Calculated properties

r²SCAN+SOC run on tetragonal Hf2RuZn (P4/mmm), neutral Ru vacancy (V_{Ru}), 32-atom cell, from the pure elements finished: energy of formation = 2.37 eV